Simulation summary

optB88-vdW//rev-vdW-DF2 gives Ta(N(CH3)2)3 adsorbed on N-terminated ε-TaN(10-11) (remark: the same calculation in rev-vdW-DF2 missed its lab check) a formation energy relative to Ta(s), CH4(g), NH3(g) and H2(g) of 1.26 eV. r2SCAN+rVV10//rev-vdW-DF2 predicts that CFO adsorbed on Rh(211) (remark: the same calculation in rev-vdW-DF2 missed its lab check; the slab's lower magnetic state isn't used) has a formation energy w.r.t. H2O(g) + CH4(g) + HF(g) + H2(g) of 1.38 eV. HSE06 (relaxed in HSE06) gives F on O's site in amorphous In-Zn oxide (In:Zn = 1:2) (mean over sites, Fermi level at the conduction band minimum, against ½F2 and ½O2) (remark: a learned potential made the glass; not checked against measurements; some sites trap no further electrons) a charged-state formation energy (q = +1) of -1.23 eV. HSE06 hybrid DFT predicts that hydrogen interstitial (H_i) in amorphous In-Zn oxide with In:Zn = 5:1 (mean over 4 sites with 3 In around the site, Fermi level at the conduction band minimum, against ½H2) (remark: a learned potential made the glass; not checked against measurements) has a formation energy E_form at net charge -1, using only hydride-type structures at net charge -1 of 1.54 eV. rev-vdW-DF2 predicts that IrCp adsorbed on Ir(111) (remark: this method missed its lab check) has a formation energy relative to Ir(s), CH4(g) and H2(g) of 4.91 eV. rev-vdW-DF2 gives CNH adsorbed on Si-terminated t-MoSi2(112) (remark: this method missed its lab check) a reaction energy to form it from the gases CH4, NH3 and H2 of 1.92 eV. rev-vdW-DF2 predicts that CH2NH2 adsorbed on Al/Ni-terminated NiAl(110) (remark: this method missed its lab check) has a reaction energy to form it from the gases CH4, NH3 and H2 of 0.89 eV. optB88-vdW//rev-vdW-DF2 predicts that SiHOCH(CH2N(CH3)2)(CH3)* on NiSi(111) (Ni/Si termination) (remark: the same calculation in rev-vdW-DF2 missed its lab check; the surface itself rearranges) has a formation energy referenced to gas-phase CH4, NH3, H2O, SiH4 and H2 of 2.36 eV. r2SCAN+rVV10//rev-vdW-DF2 predicts that SiBrI2(ads) on TaSi2(10-12) with Si termination (remark: the same calculation in rev-vdW-DF2 missed its lab check) has a formation energy w.r.t. HBr(g) + SiH4(g) + HI(g) + H2(g) of -3.54 eV. r2SCAN+rVV10//rev-vdW-DF2 predicts that AlH3Br adsorbed on Al/Sc-terminated Al3Sc(111) (remark: the same calculation in rev-vdW-DF2 missed its lab check; some starts fell apart, so it may be short-lived) has a formation energy relative to Al(s), HBr(g) and H2(g) of -1.96 eV. optB88-vdW//rev-vdW-DF2 gives Ru(PF3)4 adsorbed on the Ru(0001) surface precovered with 7.5 × 10^14 O atoms/cm² (simulation cell of 1.59 nm² in the surface plane) (remark: the same calculation in rev-vdW-DF2 missed its lab check on clean surfaces; an adsorbed state may be short-lived) a formation energy relative to Ru(s), HF(g), PH3(g) and H2(g) of -8.92 eV and a ΔΔE_ads vs. clean surface (positive = weaker binding) of 1.16 eV. HSE06 hybrid DFT predicts that an N vacancy near the interface of SiO2 on Si3N4 (3.6 Å into the amorphous Si3N4 from interface 2, at a site bonded to 3 Si, Fermi level at the VBM of amorphous Si3N4, against N2 molecules) (remark: one site in one model; not converged with the cell's size; not checked against measurements) has a ΔHf (q = +1) of 2.26 eV. r2SCAN meta-GGA predicts that O-vacancy defect near the interface of an amorphous HfO2 film on amorphous In3GaZn2O8 (mixed Ga/In/Zn coordination (1/2/1), 6.4 Å inside a-In3GaZn2O8 from interface 1, EF at the top of the a-In3GaZn2O8 valence band, μ set by molecular O2) (remark: one site in one model; not converged with the cell's size; not checked against measurements) has a ΔHf (q = +1) of 2.57 eV. r2SCAN+rVV10//rev-vdW-DF2 gives MoO2(NH2)Br* on the Mo/N-terminated β-Mo2N(001) surface (remark: the same calculation in rev-vdW-DF2 missed its lab check) a formation energy referenced to solid Mo and gas-phase HBr, NH3, H2O and H2 of -5.95 eV. RPBE on r2SCAN geometries gives Ta-site vacancy in a-Ta2N (mean of the per-site values) (remark: not checked against measurements; a learned potential made the glass; sites were chosen for an easy hop of the host's atom) a Ta vacancy formation energy, bulk tantalum reference of 1.93 eV. HSE06 (relaxed in HSE06) predicts that the F_O defect in a-In-Ga-Zn-O with a cation ratio of In:Ga:Zn = 3:1:1 (O site with original O–In bond lengths of 2.10, 2.18, 2.23 and 2.40 Å, EF at the CBM, referenced to ½F2 and ½O2) (remark: a learned potential made the glass; not checked against measurements; one site in one model) has a charged-state formation energy (q = +1) of -0.88 eV and a charged-state formation energy (q = -1) of 1.53 eV. rev-vdW-DF2 predicts that Ti(cyclo[CCHCHCHCH])(N(CH3)2)3 adsorbed on Al-terminated γ-TiAl(110) (remark: this method missed its lab check) has a formation energy relative to Ti(s), CH4(g), NH3(g) and H2(g) of 8.44 eV. r2SCAN+rVV10//rev-vdW-DF2 gives AlBr2 adsorbed on W(110) (remark: the same calculation in rev-vdW-DF2 missed its lab check; a bond is so stretched that an adsorbate may be little more than its pieces; some starts fell apart, so it may be short-lived) a formation energy relative to Al(s), HBr(g) and H2(g) of -4.68 eV. RPBE//rev-vdW-DF2 predicts that Al(iPr-amd) adsorbed on Cu(111) (iPr-amd: N,N'-diisopropylacetamidinate) (remark: the same calculation in rev-vdW-DF2 missed its lab check) has a formation energy relative to Al(s), CH4(g), NH3(g) and H2(g) of 7.34 eV. PBEsol on r2SCAN geometries predicts that a neutral missing N atom in HfN (hafnium nitride) (Fm-3m) (remark: not checked against measurements) has a formation energy relative to N2 of 3.40 eV. rev-vdW-DF2 gives CH3CCCCH3 on the (110) surface of molybdenum (remark: this method missed its lab check) a formation energy w.r.t. CH4(g) + H2(g) of 2.92 eV. r2SCAN meta-GGA gives O2 as a molecular interstitial in an amorphous oxide with cation composition In:Zn = 1:1 (next to a void, where at charge 0 it settles as triplet-state O2, both O atoms lacking metal bonds, Fermi level at the bottom of the conduction band, O2 gas as the reference state) (remark: a learned potential made the glass; not checked against measurements, and a related check on crystals missed; without dispersion; one site in one model; in a larger cell the conduction band may take its electrons) a charged-state formation energy (q = -2) of 0.43 eV. HISS gives an interstitial O2 molecule in 1:3:2 amorphous In-Ga-Zn oxide (ratio In:Ga:Zn) (next to a void, where at charge 0 it settles as triplet-state O2, both O atoms lacking metal bonds, Fermi level at the bottom of the conduction band, O2 gas as the reference state) (remark: a learned potential made the glass; not checked against measurements, and a related check on crystals missed; without dispersion; one site in one model) a charged-state formation energy (q = 0) of 1.04 eV, a charged-state formation energy (q = -1) of -0.72 eV and a charged-state formation energy (q = -2) of -1.24 eV. r2SCAN+rVV10//rev-vdW-DF2 gives SiOC(CH3)(CHC(CH3)(O)) adsorbed on Si-terminated MnP-type RhSi(011) (axes b < a < c) (remark: the same calculation in rev-vdW-DF2 missed its lab check) a formation energy w.r.t. CH4(g) + H2O(g) + SiH4(g) + H2(g) of 3.49 eV.